DFT results

Crystal	Case	Theory	Remark	Result
the gas-phase oxidative addition Co(CH2CHCH2)(CO)2 + SiH2Cl2 → Co(CH2CHCH2)(SiH2Cl)Cl(CO)2	-	ωB97X-D3(BJ)	a species has a lower, rearranged form; the path may end in a higher isomer of the product	Si-Cl distance (broken bond, in the product) 4.53 Å; Si-Cl Mayer bond order (broken bond, in the product) 0.03; Co-Si Mayer bond order (new bond in the product) 0.85; Co-Cl Mayer bond order (new bond in the product) 0.89
gas-phase ligand exchange between SiHCl3 and Ga(CH3)3 to form SiHCl2CH3 and Ga(CH3)2Cl	-	ωB97X-D3(BJ)	-	Si-Cl distance (reacting bond in the first reactant) 2.03 Å; Si-Cl Mayer bond order (reacting bond in the first reactant) 1.22; Hirshfeld charge on the Si in the first reactant 0.35 e; Ga-C distance (reacting bond in the second reactant) 1.97 Å; Ga-C Mayer bond order (reacting bond in the second reactant) 1.03; Hirshfeld charge on the Ga in the second reactant 0.52 e
the reactant complex of the gas-phase ligand exchange CuCl + Si(CH3)3(N(CH3)2) → Cu(N(CH3)2) + SiCl(CH3)3	singlet	ωB97X-D3(BJ)	-	Si-Cl distance (bond that the reaction forms) 4.63 Å; Si-Cl Mayer bond order (bond that the reaction forms) 0.00